First-principles data

1. clean bixbyite In$_2$O$_3$(111) surface, surface In atom (bonded to 5 O, and to Cl of the adsorbate; 1.0 Å below the adsorbate-free surface's top heavy atom; one of 2 alike) beside reacted SiMe3Cl (split into C3H9Si (on O) and Cl (on In)), at a coverage of 0.56/nm²: r2SCAN on r2SCAN+rVV10 geometries (remark: other products may be lower) Bader effective charge of indium in the ground state 1.91 e, Bader charge on core-ionised In, counting the hole's positive charge 2.32 e
2. monoclinic InGaZnO$_4$ (P2/m, no. 10), Sn substituting for Ga, +1 charge state, Ga and Zn arranged in ordered rows: DFT-r2SCAN QTAIM charge of a single In atom 3.7 Å away from the defect centre 1.94 e